Computed values

Within DFT (r2SCAN), Ba4RhAsCl2 (No. 10) is found to have a formation energy of -1.63 eV per atom.
hcp In was studied in DFT (PBEsol), where its density equals 7.399 g/cm³, its mean distance to the nearest neighbour equals 3.272 Å and its shortest distance from In to another atom equals 3.272 Å. In the lab, In (A6, I4/mmm) shows a density of 7.31 g/cm³ (298 K).